Computed values

According to r²SCAN, tetragonal Cr4 Mn1 Nb5 (P4/mmm) has a Nb 4d PDOS per atom integrated over occupied states of 4.2, a band center ε_4d − E_F of occupied Nb states of -2.25 eV, a Cr 3d PDOS per atom integrated over occupied states of 5.1, a band center ε_3d − E_F of occupied Cr states of -1.58 eV, a Mn 3d PDOS per atom integrated over occupied states of 5.9 and a band center ε_3d − E_F of occupied Mn states of -1.72 eV.
At the r²SCAN+U level, NiFeNbO4F2 (Pm) shows an O 2p PDOS per atom integrated over occupied states of 5.0, a centroid of the occupied O 2p PDOS (E_VBM = 0) of -2.73 eV, a F 2p PDOS per atom integrated over occupied states of 5.7 and a centroid of the occupied F 2p PDOS (E_VBM = 0) of -4.11 eV.